Simulation summary

Within r²SCAN, neutral V(N) in tetragonal TaNO (space group I4_1md) (30-atom cell) is found to have a mean outward displacement of first-shell atoms from the defect site of 0.055 Å and a displacement d_max of the most displaced host atom of 0.145 Å.
Within HSE, Al substituting for W in tetragonal WO3 (space group P4/ncc) (1 in 8) (remark: doubtful) is found to have a calculated largest E_g near the Fermi energy of 0.577 eV. Experimentally, undoped WO3 (P21/c) has a band gap of 2.75 eV.
Within GGA-PBEsol, orthorhombic TaNbWSi6 (space group Fmm2) is found to have a Debye temperature from elastic wave velocities of 608.4 K.
A (101) slab of tetragonal TaNb4Ga3 (space group I4/mcm) (9.1 Å film) was studied in HSE (remark: doubtful: it includes the strain energy of another functional's geometry), where its surface energy per unit area equals 2.33 J/m².
Within r²SCAN, a (001) slab of orthorhombic Ni5GeAs2 (space group Immm) (11.2 Å film) is found to have an average distance from each atom to its closest neighbor of 2.367 Å, a vertical distance between the film's topmost and bottommost nuclei of 10.21 Å and a smallest interatomic separation of 2.325 Å.
Neutral Al(Ge) (site 1 of 2) in monoclinic Al2Ge2O7 (space group P2_1/m) (44-atom cell, from the pure elements) was studied in r²SCAN, where its E_f equals -1.94 eV.
Within SevenNet-l3i5 (machine-learned potential), neutral V(Nb) (next to 4 C and 2 N) in tetragonal Ti2Nb2CN3 (space group P4mm) (32-atom cell, from the pure elements) is found to have an E_f of 3.51 eV.
A (100) slab of orthorhombic CuCN2 (copper carbodiimide) (space group Cmcm) (4.5 Å film) was studied in r²SCAN, where its density of electronic states g(E) within roughly 0.4 eV on either side of the Fermi level equals 0.459 states/eV per atom.
Within GGA-PBEsol, monoclinic ordered Sr0.25Ca0.75O3 (space group C2) is found to have an enthalpy of mixing ΔH_mix from the Aea2 end members SrO3 and CaO3 of 1.853 meV atom⁻¹ and an orientationally averaged effective hole mass (harmonic average) of 2.083 m_e.
monoclinic ordered MoS0.5Te0.75Se0.75 (space group Pm) was studied in rVV10, where its cell volume per atom equals 22.5 Å³ per atom.
Within r²SCAN, neutral V(Se) (next to 1 Ga and 3 Rh) in a sheet of RhGaSe3 (20-atom cell, from the pure elements) is found to have an E_f of 2.61 eV.
Within HSE, orthorhombic Mn2Co3Si (space group Cmmm) is found to have a density of electronic states g(E) within roughly 0.4 eV on either side of the Fermi level of 0.356 states/eV per atom, a spin polarization P close to the Fermi level of -16.97 % and a largest on-site spin moment of 3.618 μ_B.